Simulation summary

| Compound | System | Functional | Remark | Zn 2p3/2 core-level binding energy (CLBE, from the surface's pre-adsorption vacuum level, aligned to one measured peak) [eV] |
|---|---|---|---|---|
| hydroxylated wurtzite ZnO(0001) (5.6 bridging OH/nm²) | surface Zn atom (bonded to 3 O, and to S of the adsorbate; 1.2 Å below the adsorbate-free surface's top heavy atom) beside the adsorbed product of the step OH* + H2S → SH* + H2O, adsorbed at a surface density of 0.92 × 10¹⁴ per cm² | HSE06 ΔSCF on r2SCAN+rVV10 geometries | its lab check passed, but had no case like this; the slab has an unscreened polarization field; the slab's own field lowers the top's lines by roughly 0.2 eV against the substrate's; its calibration, in a metal, may not carry over; the product may have lower forms | 1023.93 |